MgBe2P2 in P-3m1
functional: PET-OMat-S (machine-learned potential)
remark: without LO-TO splitting
highest Γ-point phonon frequency: 503 cm^-1

ZnCd5Te6 in P31m
functional: DFT-PBEsol
enthalpy of formation: -0.38 eV per atom

CoNiAl2 in P2/m, +0.75% biaxial strain in the (010) plane
functional: DFT-PBEsol
cell parameter a: 4.198 angstrom
unit-cell edge length b: 2.677 angstrom
cell length c: 4.694 angstrom
density: 5.822 g/cm³
average nearest-neighbor distance: 2.490 angstrom
distance from aluminum to the closest atom in its first coordination shell: 2.490 angstrom

PbAlGeH in P3m1, +3% uniaxial strain along [0001]
functional: DFT-r2SCAN
density of states N(E) averaged over approximately EF ± 0.2 eV: 0.088 states/eV per atom